First-principles data

crystal; symmetry; case; theory; result; measured
BaBi₂O₆; P3̄1m; -; r2SCAN; magnetic moment 0.00 μB per atom; -
Cr3MnB2; Fmm2; -; r2SCAN; "maximum atomic magnetic moment μ_max 2.20 μ_B; spontaneous magnetization 0.31 T; modulus of the electron spin polarization P(EF) 16 %"; -
NaYTe₂; I4₁/amd; -; HSE06; calculated electronic band gap 1.70 eV; -
sulfuric acid; C2/c; -; r2SCAN+rVV10; magnetic moment 0.00 μB per atom; -
LiMnF₄; P2₁/c; -; r2SCAN+U; cell volume per atom 10.9 Å³/atom; -
AgPS3; C2/m; -; HSE06; calculated electronic band gap 2.35 eV; -
Mn₃Be; Pm3̄n; -; PBE; cell volume per atom 9.9 Å³/atom; -
PtAu3; R-3m; -; r2SCAN+rVV10; magnetic moment 0.00 μB per atom; -
Cs₂MnVCl₆; Fm3̄m; -; PBE; heat of formation -1.51 eV atom⁻¹; -
LiLuS₂; C2; -; r2SCAN; cell volume per atom 19.4 Å³/atom; -
MgBeO2; P3121; -; DD-r2SCANH; calculated electronic band gap 8.75 eV; -
magnesium sulphide; P6₃/mmc; -; r2SCAN; "ρ 2.22 g/cm^3; ΔE vs. competing phases 48 meV atom⁻¹; cohesive energy per atom 3.96 eV atom⁻¹"; MgS (Fm-3m): density 2.7 g/cm³, cohesive energy 185 kcal/mol, or 4.01 eV per atom (six-coordinate structure)
MoO(P₂O₇); P1; element: Li; r2SCAN+U; calculated energy gap Eg of the lithium-filled host 2.45 eV; -
Ca₃In₂Te₄; P3̄m1; -; r2SCAN; cell volume per atom 32.6 Å³/atom; -
Ti₂VRh₃As₃(0 0 1) surface; I4̄m2; -; RPBE; E_ads of OH (RPBE) -1.00 eV; -
Nb₂Mo₂O₁₁; C2/m; -; r2SCAN; heat of formation -2.44 eV atom⁻¹; -